Computed values

r2SCAN+rVV10 predicts that single Ag adatom on a free-standing pristine GaS monolayer (at the saddle point for penetration through the sheet) has a perpendicular distance from the mid-plane of the sheet of 1.66 Å, a QTAIM charge of Ag of 0.24 e, a Hirshfeld spin moment of Ag of 0.06 Bohr magnetons, a total spin moment M_tot of 1 Bohr magnetons, a shortest Ag–S distance d_min of 2.33 Å and a shortest Ag–Ga distance d_min of 2.41 Å.
r2SCAN+rVV10 predicts that one molybdenum atom on free-standing graphene with a single carbon vacancy whose 3 rim atoms are replaced by nitrogen (as adsorbed) (remark: this method missed its lab check) has a perpendicular distance from the mid-plane of the sheet of 1.34 Å.
r2SCAN+rVV10 predicts that one Kr atom on free-standing monolayer h-BN with a triangular nine-atom hole (six B and three N) whose 9 rim atoms each carry one H (at the transition state for permeation) has a perpendicular distance to the sheet mid-plane of 0.01 Å, a lateral offset from the center of the defect of 0.42 Å, a QTAIM charge of Kr of 0.01 e, a minimum interatomic distance d_min between guest krypton and the sheet's hydrogen of 2.39 Å, a pore dilation (average lateral displacement of the closest sheet atoms away from the guest species) of 0.10 Å and a maximum displacement magnitude u_max among sheet atoms of 0.42 Å.
r2SCAN+rVV10 predicts that individual Sb atom on a free-standing 1H-MoS2 membrane with a single-atom Mo vacancy (as adsorbed) (remark: this method missed its lab check) has a perpendicular distance from the mid-plane of the sheet of 2.65 Å.
r2SCAN+rVV10 predicts that one Na atom on free-standing monolayer 1H-WS2 with two S vacancies, one in each face and as close as they can be (where it lands) (remark: this method missed its lab check) has a perpendicular distance from the mid-plane of the sheet of 2.85 Å.
r2SCAN+rVV10 predicts that a single Ir atom on unsupported pristine trigonal-prismatic (1H) monolayer MoS2 at 6% equibiaxial tensile strain (at its energetically most favourable site) has a perpendicular distance from the mid-plane of the sheet of 0.00 Å, a QTAIM charge of Ir of 0.10 e, a Hirshfeld spin moment of Ir of 0.07 Bohr magnetons, a total spin moment M_tot of 1 Bohr magnetons, a shortest Ir–S distance d_min of 2.30 Å and a shortest Ir–Mo distance d_min of 2.45 Å.
r2SCAN+rVV10 gives a single In adatom on free-standing graphene containing a reconstructed V2(555-777) divacancy (as adsorbed) (remark: this method missed its lab check) a perpendicular distance from the mid-plane of the sheet of 2.39 Å.
r2SCAN+rVV10 predicts that single Ir adatom on a free-standing pristine 1H-MoSe2 monolayer (at the saddle point for penetration through the sheet) has a perpendicular distance from the mid-plane of the sheet of 0.41 Å, a QTAIM charge of Ir of -0.21 e, a Hirshfeld spin moment of Ir of 0.21 Bohr magnetons, a total spin moment M_tot of 1 Bohr magnetons, a shortest Ir–Se distance d_min of 2.38 Å and a shortest Ir–Mo distance d_min of 2.42 Å.
r2SCAN+rVV10 gives lone Sr atom on a substrate-free pristine 1T-ZrS2 single layer (at the saddle point for penetration through the sheet) a perpendicular distance from the mid-plane of the sheet of 0.03 Å, a QTAIM charge of Sr of 1.37 e, a Hirshfeld spin moment of Sr of 0.00 Bohr magnetons, a total spin moment M_tot of 0 Bohr magnetons, a shortest Sr–S distance d_min of 2.78 Å and a shortest Sr–Zr distance d_min of 2.92 Å.
r2SCAN+rVV10 predicts that one Ni atom on free-standing pristine monolayer 1T-PtSe2 (where it lands) (remark: this method missed its lab check) has a perpendicular distance from the mid-plane of the sheet of 1.30 Å.
r2SCAN+rVV10 predicts that one K atom on free-standing graphene with a divacancy (at the transition state for passing through) has a perpendicular distance from the mid-plane of the sheet of 0.01 Å, a QTAIM charge of K of 0.73 e, a Hirshfeld spin moment of K of 0.08 Bohr magnetons, a total spin moment M_tot of 1 Bohr magnetons, a shortest K–C distance d_min of 2.24 Å and a sheet distortion energy (E_dist) of 4.85 eV.
r2SCAN+rVV10 gives Ga single atom on free-standing 1L h-BN with a four-atom vacancy cluster (one N plus three neighbours) whose 6 rim atoms are substituted by O (at the saddle point for penetration through the sheet) a perpendicular distance from the mid-plane of the sheet of 0.00 Å, a QTAIM charge of Ga of 0.09 e, a Hirshfeld spin moment of Ga of 0.73 Bohr magnetons, a total spin moment M_tot of 1 Bohr magnetons, a shortest Ga–O distance d_min of 2.58 Å and a shortest Ga–B distance d_min of 2.96 Å.
r2SCAN+rVV10 gives a single Cu adatom on suspended graphene with one C vacancy, biaxially stretched by 4% (as adsorbed) (remark: this method missed its lab check) a perpendicular distance from the mid-plane of the sheet of 0.81 Å.
r2SCAN+rVV10 gives one Ne atom on free-standing pristine monolayer 1T-PtSe2 (at the transition state for permeation) (remark: bonds of the sheet break open) a perpendicular distance to the sheet mid-plane of 0.01 Å, a QTAIM charge of Ne of -0.07 e, a minimum interatomic distance d_min between guest neon and the sheet's platinum of 2.32 Å, a pore dilation (average lateral displacement of the closest sheet atoms away from the guest species) of 0.40 Å, a maximum displacement magnitude u_max among sheet atoms of 1.24 Å and a net spin magnetic moment μ_s of 0.00 Bohr magnetons.
r2SCAN+rVV10 predicts that lone Ni atom on a substrate-free pristine 1T-HfSe2 single layer (as adsorbed) (remark: this method missed its lab check) has a perpendicular distance from the mid-plane of the sheet of 1.74 Å.
r2SCAN+rVV10 gives Fe adatom on a free-standing 1T-ZrS2 monolayer with a nearest-neighbour S divacancy across the layer, one vacancy in the top and one in the bottom face (as adsorbed) (remark: this method missed its lab check) a perpendicular distance from the mid-plane of the sheet of 1.33 Å.
r2SCAN+rVV10 gives a single Bi adatom on free-standing graphene containing a reconstructed V2(555-777) divacancy (at the saddle point for penetration through the sheet) a perpendicular distance from the mid-plane of the sheet of 0.04 Å, a QTAIM charge of Bi of 1.46 e, a Hirshfeld spin moment of Bi of 0.00 Bohr magnetons, a total spin moment M_tot of 0 Bohr magnetons, a shortest Bi–C distance d_min of 2.07 Å and a sheet distortion energy (E_dist) of 10.84 eV.
r2SCAN+rVV10 gives single Co atom on free-standing graphene with a six-atom vacancy (one ring removed) whose 6 edge atoms are each terminated by one F (at the saddle point for penetration through the sheet) a perpendicular distance from the mid-plane of the sheet of 1.61 Å, a QTAIM charge of Co of 0.89 e, a Hirshfeld spin moment of Co of 1.84 Bohr magnetons, a total spin moment M_tot of 1 Bohr magnetons, a shortest Co–C distance d_min of 1.94 Å and a shortest Co–F distance d_min of 1.97 Å.
r2SCAN+rVV10 gives Co adatom on pristine freestanding monolayer h-BN (as adsorbed) (remark: this method missed its lab check) a perpendicular distance from the mid-plane of the sheet of 1.83 Å.
r2SCAN+rVV10 predicts that Al adatom on free-standing 1H-phase MoS2 monolayer under 6% biaxial tension with a top-face and a bottom-face S vacancy placed as close as possible (at its energetically most favourable site) has a perpendicular distance from the mid-plane of the sheet of 1.18 Å, a QTAIM charge of Al of 1.31 e, a Hirshfeld spin moment of Al of 0.00 Bohr magnetons, a total spin moment M_tot of 1 Bohr magnetons and a shortest Al–Mo distance d_min of 2.52 Å.
r2SCAN+rVV10 predicts that Mo adatom on free-standing 1H-phase MoS2 monolayer under 2% biaxial tension with a top-face and a bottom-face S vacancy placed as close as possible (as adsorbed) (remark: this method missed its lab check) has a perpendicular distance from the mid-plane of the sheet of 1.43 Å.
r2SCAN+rVV10 predicts that Mn adatom on free-standing graphene with a hexavacancy (one six-membered ring missing) whose 6 rim atoms are replaced by N (as adsorbed) (remark: this method missed its lab check) has a perpendicular distance from the mid-plane of the sheet of 0.00 Å.
r2SCAN+rVV10 gives individual Ta atom on a free-standing 1H-MoTe2 membrane with a single-atom Mo vacancy (as adsorbed) (remark: this method missed its lab check) a perpendicular distance from the mid-plane of the sheet of 2.74 Å.
r2SCAN+rVV10 predicts that K adatom on a free-standing 1T-PtS2 monolayer with a nearest-neighbour S divacancy across the layer, one vacancy in the top and one in the bottom face (as adsorbed) (remark: this method missed its lab check) has a perpendicular distance from the mid-plane of the sheet of 2.85 Å.